First-principles data

Task: estimate the DFT-PBEsol result for Hf2CB (I41/amd, tetragonal) (on the lattice of Hf2CN).
Answer: resistivity ρ at 300 K 6 uOhm cm

Task: estimate the DFT-PBEsol result for lanthanum trialuminide (Pm-3m, cubic).
Answer: resistivity ρ at 300 K 16 uOhm cm

Q: What does DFT-PBEsol give for Ta6CN5 (P-6m2, hexagonal)?
A: The resistivity ρ at 300 K is 23 uOhm cm.

Q: What does DFT-PBEsol give for RuRh2 (I4/mmm, tetragonal)?
A: The resistivity ρ at 300 K is 7 uOhm cm.

Q: What does DFT (r2SCAN) give for Sc4CSe3 (Cmmm, orthorhombic)?
A: The resistivity ρ at 300 K is 41 uOhm cm.

Task: estimate the DFT-PBEsol result for SrPd (Cmcm, orthorhombic) (remark: doubtful).
Answer: resistivity ρ at 300 K 23 uOhm cm

Q: What does DFT-PBEsol give for WMo5C6 (P-6m2)?
A: The resistivity ρ at 300 K is 8 uOhm cm.

Task: estimate the DFT (r2SCAN) result for Ti3Ni3GeSi2 (P-62m, hexagonal) (on the lattice of Ti3Pd3GeSi2) (remark: doubtful).
Answer: resistivity ρ at 300 K 178 uOhm cm

Q: What does DFT (r2SCAN) give for WSn (P6/mmm, hexagonal)?
A: The resistivity ρ at 300 K is 22 uOhm cm.

Q: What does DFT-PBEsol give for Cu3BS4 (I-42m, tetragonal)?
A: The resistivity ρ at 300 K is 29 uOhm cm.

Task: estimate the DFT-PBEsol result for TiNb2Mo2N5 (P3m1, trigonal).
Answer: resistivity ρ at 300 K 69 uOhm cm

Q: What does DFT (r2SCAN) give for Zr5TiN6 (P-6m2, hexagonal)?
A: The resistivity ρ at 300 K is 22 uOhm cm.

Task: estimate the DFT (r2SCAN) result for ZrWAlC (P-3m1, trigonal).
Answer: resistivity ρ at 300 K 33 uOhm cm

Q: What does DFT-PBEsol give for LaScZn4 (P6/mmm, hexagonal)?
A: The resistivity ρ at 300 K is 67 uOhm cm.

Q: What does DFT-PBEsol give for LaRhGe (I41md) (remark: doubtful)?
A: The resistivity ρ at 300 K is 226 uOhm cm.

Task: estimate the DFT-PBEsol result for Sc2OS (R-3m, rhombohedral) (remark: doubtful).
Answer: resistivity ρ at 300 K 70 uOhm cm

Task: estimate the DFT (r2SCAN) result for Sc6Sn2N (P-3m1).
Answer: resistivity ρ at 300 K 85 uOhm cm

Task: estimate the DFT-PBEsol result for Zr2TiPtSi4 (Pm, monoclinic) (on the lattice of Zr2TiNiSi4).
Answer: resistivity ρ at 300 K 63 uOhm cm

Q: What does DFT-PBEsol give for PtRh3 (Pm-3m, cubic)?
A: The resistivity ρ at 300 K is 5 uOhm cm.

Task: estimate the DFT (r2SCAN) result for Pd2Au (Immm).
Answer: resistivity ρ at 300 K 8 uOhm cm

Task: estimate the DFT-PBEsol result for ordered W0.5Mo0.5Pt (I4/mmm, tetragonal).
Answer: resistivity ρ at 300 K 25 uOhm cm

Q: What does DFT (r2SCAN) give for NbWSi (Fmmm)?
A: The resistivity ρ at 300 K is 48 uOhm cm.

Q: What does DFT (r2SCAN) give for TiPdB (P-3m1, trigonal)?
A: The resistivity ρ at 300 K is 8 uOhm cm.

Task: estimate the DFT-PBEsol result for YNi2P2 (P-3m1) (on the lattice of ScNi2P2).
Answer: resistivity ρ at 300 K 19 uOhm cm